Computed values

compound, symmetry, case, functional, remark, result
Tl2LiAgIBrCl2, Pmm2, -, DFT (r2SCAN), -, energy of formation -1.11 eV/atom
LaPt2Ga, Pnma, "Pd substituting for Pt (5-fold site), 1 in 16", r2SCAN+SOC, doubtful: it includes the strain energy of another functional's geometry, substitution energy 0.36 eV